DFT results

- MFM capacitor of tetragonal (P4mm) KNbO3 (001) with its Ir-terminated IrAl(001) top and bottom electrodes shorted, 16 cation planes thick, ending in NbO2 below and KO above, CsCl-type IrAl strained to fit the film, abrupt single-domain model, polarized toward the top interface, reached by spontaneous reversal from the opposite polarity, at the interface that the polarization points away from: r2SCAN+rVV10 (remark: not checked against measurements; the electrode is strained by up to 6.1%) distance from the film's outermost cations to the electrode's first plane 2.12 Å, buckling of the electrode's first plane 0.01 Å, Bader charge of the nearer half of the electrode 0.60 e/nm², mean Bader charge of the film's outermost O -1.15 e, greatest height of the film's O beyond its outermost cations 0.03 Å
- a shorted capacitor of polar (Pca21) Hf0.5Zr0.5O2 (001) between Mo(110) electrodes, 8 cation planes thick, ordered alloy, bcc Mo strained to fit the film, abrupt single-domain model, polarization counted from cubic fluorite, with Al in place of the metal of the electrode's first plane at its top interface, polarized away from the top interface, at the interface that the polarization points toward: r2SCAN+rVV10 (remark: not checked against measurements; an electrode reconstructed; the film reconstructed here) distance from the film's outermost cations to the electrode's first plane 2.56 Å, buckling of the electrode's first plane 0.30 Å, Bader charge of the nearer half of the electrode 0.35 e/nm², mean Bader charge of the film's outermost O -1.26 e, greatest height of the film's O beyond its outermost cations 1.08 Å
- a shorted capacitor of tetragonal (P4mm) PbZr0.5Ti0.5O3 (001) between Rh(001) electrodes, 17 cation planes thick, ending in (Zr,Ti)O2, ordered alloy, fcc Rh strained to fit the film, abrupt single-domain model, at the interface that the polarization points toward: r2SCAN+rVV10 (remark: not checked against measurements; the electrode is strained by up to 6.0%) distance from the film's outermost cations to the electrode's first plane 2.22 Å, buckling of the electrode's first plane 0.52 Å, Bader charge of the nearer half of the electrode -1.46 e/nm², mean Bader charge of the film's outermost O -1.24 e, greatest height of the film's O beyond its outermost cations -0.12 Å
- shorted capacitor of tetragonal (P4mm) PbZr0.5Ti0.5O3 (001) between Ru(0001) electrodes, 11 cation planes thick, ending in (Zr,Ti)O2, ordered alloy, hcp Ru strained to fit the film, abrupt single-domain model, at the interface that the polarization points toward: r2SCAN+rVV10 (remark: not checked against measurements) distance from the film's outermost cations to the electrode's first plane 2.36 Å, buckling of the electrode's first plane 0.29 Å, Bader charge of the nearer half of the electrode -1.15 e/nm², mean Bader charge of the film's outermost O -1.26 e, greatest height of the film's O beyond its outermost cations 0.07 Å
- short-circuited Pt(111)/wurtzite AlN(0001)/Pt(111) capacitor, 8 cation planes thick, fcc Pt strained to fit the film, single domain, with 1/3 F added for each outermost cation at its top interface, polarized away from the top interface, at the interface that the polarization points toward: r2SCAN+rVV10 (remark: not checked against measurements; an interface reacted) distance from the film's outermost cations to the electrode's first plane 2.36 Å, buckling of the electrode's first plane 0.15 Å, Bader charge of the nearer half of the electrode -6.92 e/nm², mean Bader charge of the film's outermost N -2.36 e, greatest height of the film's N beyond its outermost cations -0.63 Å